Crystal, System, Theory, Remark, per-cell infrared absorption intensity for light polarized normal to the surface [km/mol]
"hydroxylated α-cristobalite SiO2(101) (single silanols, 4.9 OH/nm²)", "band of the bend of OH bonded to Si (mixed with the Si-O stretch of OH bonded to Si; motion of the slab's own bonds; 3 modes per cell) at the reacting site after the step Ga-O-H* + HfCl4 → Ga-O-HfCl3* + HCl (earlier: GaMe3 binds at O-H and loses Me as CH4, then H2O replaces the grafted group's Me with OH, releasing CH4 (twice)), A_cell = 1.6 nm²", rev-vdW-DF2, not checked against measurements; the product may have lower forms, 180